First-principles data

According to HSE, sodium actinium oxide (NaAcO2) (I41/amd) has an E_f of -2.63 eV per atom.
According to r²SCAN, cesium cadmium arsenide (CsCd4As3) (P4/mmm) has an E_f of -0.36 eV per atom.
According to r²SCAN+rVV10, RbCsH2Br4 (C2/m) has a V/N of 35.0 Å3/atom.
At the r²SCAN level, the Zn-Al compound Zn5Al (Cmmm) shows an isochoric thermal pressure coefficient γV at room temperature from r²SCAN of 7.02 MPa/K.